Simulation summary

Nb3TiC2N2 in #156, biaxial ε_∥ = -0.5%, (0001) plane; PET-OMat-S (machine-learned potential); strain energy per atom: 1.014 meV per atom; mean in-plane stress (negative in compression): -2.871 GPa
ordered Si0.5Ge0.5 in #51, (010) biaxial strain, ε_∥ = -3%, ε_⊥ = 0; GFN1-xTB (tight binding); strain energy per atom: 25.74 meV per atom; mean in-plane stress (negative in compression): -6.316 GPa
ordered CoSn0.5Si0.5 in #44, biaxial ε_∥ = -3%, (100) plane; PBE (remark: doubtful); strain energy per atom: 26.08 meV per atom
SrTiO3 in Amm2, +1.5% uniaxial strain along [001]; rigid-ion Morse (force field) (remark: doubtful); strain energy per atom: 2.066 meV per atom; applied uniaxial stress (σ > 0 for tension): 3.636 GPa
WTi2VO8 in Pmmm, -0.5% uniaxial strain along [100]; SevenNet-0 (machine-learned potential) (remark: doubtful: it relaxed to a cell whose proportions differ from the given one's by over 8%); strain energy per atom: 0.175 meV per atom; applied uniaxial stress (σ > 0 for tension): -1.028 GPa
Ba2AgSb in Fm-3m, +1% biaxial strain in the (110) plane; MACE-MPA-0 (machine-learned potential); strain energy per atom: 1.171 meV per atom; mean in-plane stress (negative in compression): 0.494 GPa
AlBN2 in P-4m2, +2% biaxial strain in the (110) plane; MACE-MPA-0 (machine-learned potential); strain energy per atom: 6.215 meV per atom; mean in-plane stress (negative in compression): 6.001 GPa
HfZrN2 in P-6m2, -3% biaxial strain in the (11-20) plane; PET-MAD-S 1.6 (machine-learned potential); strain energy per atom: 38.43 meV per atom; mean in-plane stress (negative in compression): -18.28 GPa